Simulation summary

Compound, Method, Remark, Activation barrier relative to the adsorbed reactant [eV]
the reaction CH2CNHCH2* → CH2CNHCH* + H* on Ru(0001), rev-vdW-DF2, this method missed its lab check, 0.49